First-principles data

Q: What does r2SCAN+rVV10 give for palladium (111) surface, bare before adsorption, with 3.8 × 10¹⁴ Br atoms/cm² adsorbed (surface area of 0.79 nm² per cell) (remark: from a provisional projection; its electronic state is in doubt; r2SCAN+rVV10's magnetism here may be an artefact)?
A: The ICOHP_avg(Br–Pd) for fcc-hollow Br adatoms each bound to 3 Pd is -1.56 eV and the average Br-Pd bond order (ICOBI) for added Br at an fcc hollow site bonded to 3 Pd is 0.25.